First-principles data

formula & functional & remark & activation barrier from the adsorbed reactant [eV] & energy of the transition state relative to the gas-phase reactant [eV] \\
\hline
*CH$_3$NCH$_2$ → *CH$_3$NCH + *H over Rh(111) & r2SCAN+rVV10//rev-vdW-DF2 & the same calculation in rev-vdW-DF2 missed its lab check; the slab's lower magnetic state isn't used & 0.36 & -1.68 \\